{"compound": "a-SiO2 (1 OH per 6 Si, Si36O75H6 supercell)", "system": "reaction Si-OH + H2O → Si-OH + H2O of one molecule with one Si-OH bond, minimum encountered when sampling such bonds", "method": "r2SCAN on r2SCAN+rVV10 geometries", "remark": "barely checked against measurements; the glass is a bond-switching model; probably about 0.2 eV too low, to judge by coupled cluster on molecules", "energy of the activated complex relative to the free gas and the bare glass [eV]": 0.81}
{"compound": "a-SiO2 (4.1 OH/nm²)", "system": "reaction O-H* + MoOCl4 → O-MoOCl3* + HCl at a full inhibitor layer of butylphosphonic acid (bound by BuPO3H2 + OH* → PC4H10O3* + H2O; 3.4 per nm²), surface cell area 1.45 nm²", "method": "r2SCAN+rVV10", "remark": "not checked against measurements; one patch of a glass that a learned potential made; the slab has a lower form", "overall reaction energy, separated reactants to separated products [eV]": 0.92}
{"compound": "gas-phase dissociative ionization e⁻ + SiMe3(SH) → SiMe3 + SH⁺ + 2 e⁻", "method": "B2GP-PLYP-D3(BJ)//ωB97X-D3(BJ)", "remark": "not checked against measurements", "thermochemical threshold Eth(0 K) [eV]": 14.27}
{"compound": "GaP", "space_group": "F-43m, No. 216", "system": "γ-line for a rigid shift of 1/2[1-10] on the (111) plane, shuffle-set slip, εzz = +3% (z along the slip-plane normal), with the work term for the corresponding constant stress", "method": "LDA on r2SCAN geometries", "remark": "not checked against measurements", "γ_usf with in-plane atomic positions held fixed and relaxation along the plane normal [mJ/m²]": 1419}
{"compound": "a-Al2O3 (7.2 OH/nm²)", "system": "reaction O-H* + Ru(tmm)(CO)3 → O-Ru(CO)3(tmm·H)* (Ru(tmm)(CO)3 = tricarbonyl(trimethylenemethane)ruthenium) at a full inhibitor layer of butylphosphonic acid (bound by BuPO3H2 + OH* → PC4H10O3* + H2O; 5.4 per nm²), less one molecule per cell,, A = 1.11 nm², P = 10 Pa", "method": "transition-state theory on ωB97M-V//r2SCAN+rVV10", "remark": "not checked against measurements; from a constrained structure, not a true saddle; one patch of a glass that a learned potential made; the final products' energy is unknown; the reference layer relaxed to a lower form; the slab has a lower form; with estimated vibrations", "base-10 logarithm of the per-site net rate in s⁻¹ at 150 °C, assuming no competing reactions": -81.1, "base-10 logarithm of the per-site net rate in s⁻¹ at 250 °C, assuming no competing reactions": -66.0, "base-10 logarithm of the per-site net rate in s⁻¹ at 350 °C, assuming no competing reactions": -55.6}
{"compound": "rutile (O2Ti)", "system": "Hf-for-Ti substitution, each chemical potential set to the energy per atom of the pure element", "method": "rev-vdW-DF2 with HSE06 band edges", "remark": "not checked against measurements", "formation energy ΔEf with the Fermi level at the center of the bandgap [eV]": -0.82, "most stable charge state with the Fermi level at midgap [e]": 0.00}
{"compound": "GaInO4Zn", "space_group": "P2/m, No. 10", "system": "Zn antisite on the Ga site next to a Zn antisite on the Ga site, Ga and Zn ordered in rows, charge -1, spin 1/2, about Cs symmetry, nucleus: Ga with 5 O at 1.88 to 2.03 Å, 4.0 Å from the atom with the most spin, mean of 2 alike", "method": "HSE", "CQ(⁶⁹Ga) [MHz]": -3.69, "EFG asymmetry (Vxx − Vyy)/Vzz": 0.66, "atomic spin population (Voronoi partitioning) [electrons]": 0.000, "integrated d spin density inside the atomic PAW sphere [electrons]": 0.001}
{"compound": "atomic F on the Ir(111) surface", "system": "1.7 F atoms/nm², most stable site", "method": "rev-vdW-DF2", "largest shift in a host atom's position [angstrom]": 0.07, "lattice distortion energy of the host [eV]": 0.06}
{"compound": "amorphous In-Ga-Zn oxide (In:Ga:Zn = 1:3:6)", "system": "O atom (bonded to 1 Ga and 3 Zn; 3.23 Å from the defect) at an O vacancy (charge +2; the missing O was bonded to 1 Ga and 3 Zn; nearest metals Zn at 2.2 Å, Ga at 2.5 Å, Zn at 2.6 Å, Zn at 2.7 Å and Zn at 3.4 Å)", "method": "r²SCAN", "remark": "not checked against measurements; a learned potential made the glass; without the cell's charged background, about 0.2 eV higher per unit of positive charge; with the core hole its sign may differ", "ΔEB(O 1s, initial state) with respect to the pristine-film O average [eV]": 0.38, "ΔEB(O 1s, initial state) with respect to the same site in the defect-free cell [eV]": 0.25}
{"compound": "hydroxylated monoclinic HfO2(001), with 7.6 bridging OH per nm²", "system": "reaction O-H* + AlMe3 → O-AlMe2* + CH4 (first ligand exchange), cell area 1.06 nm²", "method": "HSE06-D3(BJ)//r2SCAN+rVV10", "remark": "not checked against measurements", "binding energy of the reactant to the surface (negative if bound) [eV]": -1.90, "overall reaction energy ΔE (isolated reactants → isolated products) [eV]": -2.43, "ΔE_rxn (separated reactants → separated products, best site found) [eV]": -3.31, "pre-desorption reaction energy E_rxn (vs. separated reactants) [eV]": -2.72, "desorption energy E_des of the gaseous product [eV]": 0.29}
{"compound": "SiCl4 on Si(110) terminated by one H atom per surface Si atom", "system": "0.80 intact molecules per nm²", "method": "r2SCAN+rVV10", "adsorption-induced deformation energy of the surface [eV]": 0.00, "adsorbate distortion energy [eV]": 0.00, "interaction energy between the deformed adsorbate and the deformed surface [eV]": -0.30, "nonlocal vdW term of the adsorption energy [eV]": -0.22, "ZPE change on adsorption [eV]": 0.01, "highest harmonic vibrational frequency of the adsorbate [1/cm]": 616}
{"compound": "gas-phase ion-pair formation e⁻ + CoCp(OH2) → CoCp⁻ + H2O⁺ + e⁻", "method": "PBE0-D3(BJ)//ωB97X-D3(BJ)", "remark": "not checked against measurements; a structure keeps a stray imaginary mode", "thermochemical threshold Eth(0 K) [eV]": 12.41}